According to MACE-MPA-0 (machine-learned potential), Cs2SnCdCl6 [P4/mmm] has a ΔHf of -1.59 eV per atom.
According to SCAN, MgCo6Ge6 [P6/mmm] (remark: doubtful: it includes the strain energy of another functional's geometry) has a ΔHf of -0.22 eV per atom.
According to r²SCAN, In5SbAs4 [I-4m2] has a ΔHf of -0.35 eV per atom.
At the GGA-PBEsol level, Pb2Si3C2Ge3 [R3m] (remark: doubtful: it includes the strain energy of another functional's geometry) shows a ΔHf of 0.50 eV per atom.